Computed values

* Co diffusion along the symmetric tilt grain boundary of hcp Ru with boundary plane (11-22) and tilt axis [1-100]: RPBE (remark: the same calculation in r2SCAN missed its lab check) excess energy of Co on a substitutional site over the most favorable Co configuration there 0.00 eV, energy of the Co_Ru–v_Ru pair above the most favourable Co configuration there 2.13 eV, ΔE_int for Co (interstitial or interstitialcy, relative to the most stable Co state there) 2.39 eV
* Co diffusion along the coincidence interface between Ru (0001) and the Ti-terminated (111) face of TiN, matched at 16:13 surface cells, rotated by 13.9°, TiN strained by 0.3% and 0.3%: RPBE (remark: the same calculation in r2SCAN missed its lab check; an idealized interface) excess energy of Co on a substitutional site over the most favorable Co configuration there 0.00 eV, energy of the Co_Ru–v_Ru pair above the most favourable Co configuration there 1.63 eV, ΔE_int for Co (interstitial or interstitialcy, relative to the most stable Co state there) 2.66 eV